According to PET-OMat-S (machine-learned potential), Pd3CoS2Te2 (P3m1) has a maximum zone-centre phonon frequency ω_max of the modelled cell of 200.5 cm^-1.
At the SevenNet-l3i5 (machine-learned potential) level, KLiTaNbO6 (R3) (1 + 1 superlattice) (remark: doubtful) shows a maximum zone-centre phonon frequency ω_max of the modelled cell of 902.3 cm^-1.
According to SevenNet-l3i5 (machine-learned potential), CsSnClBr2 (Pmmm) has a maximum zone-centre phonon frequency ω_max of the modelled cell of 117.3 cm^-1.
At the PET-OMAD-S (machine-learned potential) level, InBN2 (P3m1, No. 156) shows a maximum zone-centre phonon frequency ω_max of the modelled cell of 1132 cm^-1.
According to DFT (PBEsol), In2Ga2P2SbAs (P3m1, No. 156) (1 + 1 superlattice) has a maximum zone-centre phonon frequency ω_max of the modelled cell of 340.8 cm^-1.
At the MACE-MPA-0 (machine-learned potential) level, Ta2CuAgS4 (P3m1, No. 156) (1 + 1 superlattice) shows a maximum zone-centre phonon frequency ω_max of the modelled cell of 417.1 cm^-1.